Calculated properties

PBE run on N₂OSi₂ (space group Cmc2₁), (110) facet, 4.7 Å thin film finished: conduction band minimum below the vacuum level = 3.5 eV
LDA run on BiSbSeTe₂ (space group R3m), 2D form, layer count 2 (remark: doubtful) finished: conduction band minimum below the vacuum level = 4.7 eV
PBE+D3(BJ) run on Ga2TeSe (space group P3m1), sheet, 2 layers (remark: doubtful) finished: conduction band minimum below the vacuum level = 4.5 eV
PBEsol run on InSb, (110) film, about 9 Å thick, with As for the outermost Sb finished: conduction band minimum below the vacuum level = 4.1 eV
HSE06@PBE run on In₄SSe₃, 2D form (remark: doubtful) finished: conduction band minimum below the vacuum level = 3.9 eV
vdW-DF-cx run on Mg₃P₂ (space group P-3m1), (11-20) facet, 8.3 Å thin film finished: conduction band minimum below the vacuum level = 3.2 eV
PW91 run on AlGaN₂, (11-20) slab, approx. thickness 8 Å, In instead of the outermost Al finished: conduction band minimum below the vacuum level = 4.1 eV
rev-vdW-DF2 run on Cd₂Te₃Zn (space group P3m1), (11-20) facet, 9.2 Å thin film finished: conduction band minimum below the vacuum level = 4.1 eV
PBEsol run on InAlAsP (space group P3m1), (11-20) surface, 6.2 Å film finished: conduction band minimum below the vacuum level = 4.3 eV
PBE run on wurtzite MgO (space group P6₃mc), (11-20) facet, 5.0 Å thin film finished: conduction band minimum below the vacuum level = 2.6 eV; vs measured: MgO (rocksalt, Fm-3m): electron affinity = 0.85 eV (300 K)
PBE run on α-cristobalite GeO₂, (001) facet, 7.3 Å thin film finished: conduction band minimum below the vacuum level = 6.1 eV
LDA run on zincite (OZn), (10-10) facet, 5.6 Å thin film finished: conduction band minimum below the vacuum level = 4.8 eV; vs measured: electron affinity = 4.6 eV (single crystal, (10-10) face, sputtered and annealed, extrapolated to time zero after annealing, ARUPS)